Simulation summary

WMo2CrN4 (No. 156), -1.5% (0001) biaxial strain / MACE-MPA-0 (machine-learned potential) / E_strain: 10.63 meV/atom / half-trace of the in-plane stress tensor (compression negative): -12.19 GPa